Calculated properties

r2SCAN+rVV10 run on clean Ge-terminated Si(001)-(2×1), reaction GeH4(g) → GeH3* + H* (dissociative adsorption) at the two atoms of one dimer (bare Ge and bare Ge), 2.36 nm² cell finished: length of the new Ge-Ge bond in the product = 2.41 Å, length of the new H-Ge bond in the product = 1.54 Å